First-principles data

[r²SCAN] Pr2Ni2Sn [Immm, no. 71]: DOS at EF = 0.67 per eV per atom